{"compound": "zinc-blende boron phosphide", "space_group": "#216", "system": "at 10 GPa", "method": "PET-OMAD-S (machine-learned potential)", "longitudinal acoustic velocity (polycrystalline average) [km/s]": 11.03, "speed of sound (shear waves, polycrystal) [km/s]": 6.678, "Debye temperature derived from elastic moduli [K]": 990.9, "expt.": "BP (F-43m) at ambient pressure: Debye temperature 985 K"}
{"compound": "half-Heusler hafnium nickel tin", "method": "PET-OMat-S (machine-learned potential)", "ΔH_f [eV atom⁻¹]": -0.63}
{"compound": "KYTe2", "space_group": "#166", "method": "PBE0@PBE", "calculated minimum direct band gap [eV]": 3.764}
{"compound": "AgAu3", "space_group": "#164", "method": "AM05", "V/N [Å3/atom]": 16.9}